DFT results

r2SCAN+rVV10 predicts that MnSrCs2Br6(10-10) (P-3m1, No. 164) (20.0 Å thin film) has a surface energy of 0.15 J/m².

PBEsol predicts that Pt2YSi(100) (Pnma, No. 62) (7.3 Å thin film) has a surface energy of 1.99 J/m².

SevenNet-l3i5 (machine-learned potential) predicts that the (101) surface of Zr5Fe4Rh (P4/mmm) (9.3 Å film) has a surface energy of 1.94 J/m².

r²SCAN gives AuCa2N(110) (Cmcm, No. 63) (10.3 Å thin film) a surface energy of 1.12 J/m².

PBEsol predicts that Ni8PtCo2(100) (C2/m, No. 12) (18.4 Å thin film) has a surface energy of 3.02 J/m².

r²SCAN gives the (100) surface of Ni3Si (I4/mmm) (7.0 Å film) a surface energy of 2.34 J/m².

optB88-vdW gives Al4Cu2Ti3(001) (C2/m, No. 12) (20.3 Å thin film) (remark: doubtful: it includes the strain energy of another functional's geometry) a surface energy of 1.69 J/m².

HSE06 gives AlZn2Ti5(100) (I4/mmm, No. 139) (4.0 Å thin film) (remark: doubtful: it includes the strain energy of another functional's geometry) a surface energy of 1.80 J/m².

MACE-MPA-0 (machine-learned potential) predicts that ZnRu2Cr(110) (P4/mmm, No. 123) (4.1 Å thin film) has a surface energy of 1.95 J/m².

r²SCAN predicts that GaCu2AgSc4(10-10) (R-3m, No. 166) (6.7 Å thin film) has a surface energy of 1.49 J/m².

LDA predicts that AlRhRuSi(110) (F-43m, No. 216) (6.2 Å thin film) (remark: doubtful: it includes the strain energy of another functional's geometry) has a surface energy of 2.03 J/m².

LDA predicts that Sr2CN2F2(11-20) (P-3m1, No. 164) (4.0 Å thin film) (remark: doubtful: it includes the strain energy of another functional's geometry) has a surface energy of 0.55 J/m².

SCAN+rVV10 predicts that YHOS(010) (P2_1/m, No. 11) (5.8 Å thin film) (remark: doubtful: it includes the strain energy of another functional's geometry) has a surface energy of 0.95 J/m².

HISS predicts that NbTa4(001) (I4/m, No. 87) (11.5 Å thin film) (remark: doubtful: it includes the strain energy of another functional's geometry) has a surface energy of 2.69 J/m².

r2SCAN+SOC gives the (10-10) surface of CaLa2Te3 (P-3m1) (15.5 Å film) a surface energy of 0.95 J/m².

r2SCAN+SOC gives CaBa3(110) (P4/mmm, No. 123) (16.9 Å thin film) a surface energy of 0.36 J/m².